Computed values

Calculations on tetragonal TiSc2N3 (I4/mmm, tetragonal) with r²SCAN, from the optical spectrum yield a plasma energy of the free electrons of 4.99 eV.

Calculations on tetragonal Hf4N5 (I4/m, tetragonal) with r²SCAN, from the optical spectrum yield a plasma energy of the free electrons of 3.74 eV.

With r²SCAN, from the optical spectrum, we obtain for cubic BiPtLi (F-43m, cubic) (wavelength: 633, thickness: 10) a plasma energy of the free electrons of 6.49 eV.

Calculations on AcBiTe (I4/mmm) with r²SCAN, from the optical spectrum yield a plasma energy of the free electrons of 4.22 eV.

Calculations on cubic Cu2ScLi (Fm-3m, cubic) (wavelength: 633, thickness: 10) with PBE, from the optical spectrum yield a plasma energy of the free electrons of 5.77 eV.

With PBE, from the optical spectrum, we obtain for Mg2Al (P-62m) (wavelength: 532, thickness: 10) a plasma energy of the free electrons of 7.21 eV.

Calculations on orthorhombic InCdMgLi (Pmn21, orthorhombic) with r²SCAN, from the optical spectrum yield a plasma energy of the free electrons of 6.12 eV.

With r²SCAN+rVV10, from the optical spectrum, we obtain for rhombohedral Bi2Sn3Sb6 (R-3m, rhombohedral) a plasma energy of the free electrons of 2.91 eV.

Calculations on hexagonal CuLuSi (P63/mmc, hexagonal) (wavelength: 633, thickness: 10) with PBEsol, from the optical spectrum yield a plasma energy of the free electrons of 3.63 eV.

Calculations on trigonal Pt6BaB4 (P-3m1, trigonal) with r²SCAN, from the optical spectrum yield a plasma energy of the free electrons of 4.25 eV.

Calculations on hexagonal Pt2SrB (P6222, hexagonal) with r²SCAN, from the optical spectrum yield a plasma energy of the free electrons of 2.90 eV.

With r²SCAN+rVV10, from the optical spectrum, we obtain for trigonal In2Pd2Mg (P-3m1, trigonal) a plasma energy of the free electrons of 6.62 eV.

With r²SCAN, from the optical spectrum, we obtain for cubic Au2CaLi (Fm-3m, cubic) a plasma energy of the free electrons of 6.03 eV.

Calculations on Li2PtGa2 (R-3m) with r²SCAN+rVV10, from the optical spectrum yield a plasma energy of the free electrons of 7.14 eV.

With r²SCAN, from the optical spectrum, we obtain for tetragonal CoThB (P4/nmm, tetragonal) a plasma energy of the free electrons of 3.57 eV.

With r²SCAN, from the optical spectrum, we obtain for cubic Nb8C7 (P4332, cubic) a plasma energy of the free electrons of 3.74 eV.

With PBEsol, from the optical spectrum, we obtain for CaCu2Ga2 (I4/mmm) (wavelength: 633, thickness: 10) a plasma energy of the free electrons of 6.72 eV.

With r²SCAN+rVV10, from the optical spectrum, we obtain for tetragonal Pt2SrGe2 (P4/nmm, tetragonal) a plasma energy of the free electrons of 4.90 eV.

Calculations on orthorhombic RhSrSi (Pnma, orthorhombic) with r²SCAN, from the optical spectrum yield a plasma energy of the free electrons of 2.90 eV.

With PBEsol, from the optical spectrum, we obtain for BaPt2Bi2 (I4/mmm) (wavelength: 633, thickness: 10) a plasma energy of the free electrons of 4.15 eV.

With r²SCAN+rVV10, from the optical spectrum, we obtain for trigonal Ti2AgSi2N5 (P-3m1, trigonal) a plasma energy of the free electrons of 3.79 eV.

With r²SCAN+rVV10, from the optical spectrum, we obtain for tetragonal Sn2Ag2Sr (I4/mmm, tetragonal) a plasma energy of the free electrons of 5.46 eV.

With r²SCAN, from the optical spectrum, we obtain for SrPd (Pm-3m) a plasma energy of the free electrons of 3.27 eV.

Calculations on tetragonal Sn2PdNa2 (I41/amd, tetragonal) with r²SCAN, from the optical spectrum yield a plasma energy of the free electrons of 4.67 eV.

Calculations on cubic ZnPt2Sc (Fm-3m, cubic) with r²SCAN, from the optical spectrum yield a plasma energy of the free electrons of 7.16 eV.

With r²SCAN+rVV10, from the optical spectrum, we obtain for tetragonal Bi2RaLi2 (P4/nmm, tetragonal) a plasma energy of the free electrons of 4.24 eV.

Calculations on trigonal CdMg3CaB (P-3m1, trigonal) with r²SCAN, from the optical spectrum yield a plasma energy of the free electrons of 4.73 eV.

With PBEsol, from the optical spectrum, we obtain for hexagonal PtThP (P-6m2, hexagonal) (wavelength: 633, thickness: 10) a plasma energy of the free electrons of 3.73 eV.

Calculations on orthorhombic Bi2ThTe (Cmcm, orthorhombic) with r²SCAN, from the optical spectrum yield a plasma energy of the free electrons of 3.39 eV.

Calculations on RhPtZn2 (Fm-3m) with r²SCAN, from the optical spectrum yield a plasma energy of the free electrons of 6.03 eV.

With r²SCAN, from the optical spectrum, we obtain for tetragonal PtPdMg6 (P4/mmm, tetragonal) a plasma energy of the free electrons of 7.14 eV.

With r²SCAN, from the optical spectrum, we obtain for rhombohedral Al3MgSr2 (R-3m, rhombohedral) a plasma energy of the free electrons of 5.21 eV.